Computed values

## Co3 Ni1 Si8 (space group Cmmm)
TPSS results
density of states within about 0.4 eV of the Fermi level: 0.276 states/eV per atom

## Co1 Cu1 (space group Cmmm), at 5 gigapascals
vdW-DF-cx results
density of states within about 0.2 eV of the Fermi level: 1.018 states/eV per atom
mean Fermi velocity: 3.137 10⁵ m/s
spin polarisation near the Fermi level: -66.52 %
largest spin moment on one atom: 1.563 μB